Calculated properties

HfTa₂Te₆ [C2/m, #12] / r2SCAN+D3(BJ) / mean interatomic distance between tantalum and its 6 nearest neighbouring atoms: 2.813 Å
Cu₃TaNbO₈ [P1, #1] / HSE06 hybrid DFT (remark: not the ground state) / mean interatomic distance between tantalum and its 6 nearest neighbouring atoms: 2.007 Å
TaNb3N5 [Cm] / r2SCAN meta-GGA / mean interatomic distance between tantalum and its 6 nearest neighbouring atoms: 2.140 Å / mean interatomic distance between niobium and its 6 nearest neighbouring atoms: 2.170 Å
Lu₂TaNbO₈ [P2, #3] / r2SCAN meta-GGA / mean interatomic distance between tantalum and its 6 nearest neighbouring atoms: 2.023 Å / mean interatomic distance between niobium and its 6 nearest neighbouring atoms: 2.029 Å